Simulation summary

reduced-density amorphous InGaZnO$_4$ (ρ = 5.53 g cm⁻³), O atom (bonded to 3 In and 1 Zn at 2.01 to 2.32 Å), melt-quench model no. 5, without defects
functional: r2SCAN with semicore states
remark: such values missed their lab check; a learned potential made the glass
quadrupole coupling C_Q of ¹⁷O: -2.37 MHz

polar Pca2₁ Hf$_{0.5}$Zr$_{0.5}$O$_2$ with cation-site fractions of 12.5% La and 12.5% Nb, 0 GPa, Hf$_{12}$Zr$_{12}$La$_4$Nb$_4$O$_{64}$ quasirandom supercell, single configuration, single domain, 1-axis on the long axis, 3-axis on the polarization vector as defined from cubic fluorite
functional: PBEsol
remark: not checked against measurements; linear only in small strains
elastic constant C11: 210 GPa
elastic constant C22: 331 GPa
elastic constant C33: 264 GPa
elastic constant C23: 101 GPa
elastic constant C13: 37 GPa
elastic constant C12: 89 GPa

hydroxylated m-ZrO$_2$($\bar{1}$11) with 4.5 bridging OH/nm², reaction O-H* + Ru(EtCp)2 → O-Ru(EtCp)* + EtCpH (Ru(EtCp)2 = bis(ethylcyclopentadienyl)ruthenium) at a full inhibitor layer of (dimethylamino)trimethylsilane (bound by SiMe3(NMe2) + H* → SiC3H9* + C2H7N; 3.0 per nm²), 1.33 nm² periodic slab model
functional: optB88-vdW//r2SCAN+rVV10
remark: not checked against measurements; from a constrained structure, not a true saddle
transition-state energy (relative to the separated reactants): 5.13 eV
activation barrier (from the adsorbed state): 5.89 eV
shift of the transition-state energy by the inhibitor (inhibited less uninhibited surface, each at its best site): 4.60 eV

amorphous 10:1:1 indium-gallium-zinc oxide, In atom (neighbours O at 2.04, 2.05 and 2.09 Å; nearest metal Ga at 3.31 Å; 1.66 Å from the defect) with the most spin in its sphere at an O vacancy (charge +1; the missing O was bonded to 3 In; nearest metals In at 1.7 Å, In at 2.2 Å, In at 2.3 Å, In at 3.2 Å and In at 3.6 Å)
functional: LAK on r2SCAN geometries
remark: not checked against measurements; a learned potential made the glass; the isotropic part lacks core polarization; this form is never the stable one in HSE06
isotropic ¹¹⁵In hyperfine coupling: 3546 MHz
principal ¹¹⁵In hyperfine value (smallest in size): 3439 MHz
principal ¹¹⁵In hyperfine value (middle in size): 3441 MHz
principal ¹¹⁵In hyperfine value (largest in size): 3759 MHz

Si substituting for W in free-standing monolayer 2H-WSe$_2$
functional: HSE06
remark: a lower bound, as the guest's own compounds aren't counted; not checked against measurements
formation energy when neutral (W-rich, with Si from diamond-structure Si): 3.76 eV
formation energy when neutral (Se-rich, with Si from diamond-structure Si): 1.82 eV

amorphous In-Ga-Zn oxide (In:Ga:Zn = 2:3:1), O atom (bonded to 1 Ga and 3 Zn; 3.22 Å from the defect) at an O vacancy holding one H (charge +1; as H on metal; the missing O was bonded to 1 In, 2 Ga and 1 Zn; nearest metals Ga at 2.0 Å, Ga at 2.2 Å, Zn at 2.2 Å, In at 2.6 Å and Ga at 2.9 Å)
functional: r²SCAN
remark: such values missed their lab check; a learned potential made the glass; includes a lasting rearrangement of the glass
quadrupole coupling C_Q of ¹⁷O: -1.65 MHz
field-gradient asymmetry η: 0.36

Ru(0001) with 1.0×10¹⁴ Cl/cm² on its terrace, etch step *RuCl2 + *Cl → RuCl3(g) (the Ru is an adatom, and takes Cl from the terrace), in-plane supercell area: 1.01 nm2
functional: r2SCAN+rVV10
remark: the saddle covers only part of the step; the saddle may be that of another motion
zero-point correction to the activation barrier: -0.03 eV

HfO$_2$ with the monoclinic P21/c structure, Gd acceptors on 12.5% of the cation sublattice, O-site vacancies (3.12%) providing charge compensation, on a (001) polar-phase template at -2% epitaxial strain, in its own energetically favored orientation, one Hf$_{28}$Gd$_4$O$_{62}$ quasirandom configuration
functional: r2SCAN+rVV10
remark: not checked against measurements; 4f levels left out
calculated band gap (counting any defect levels): 4.27 eV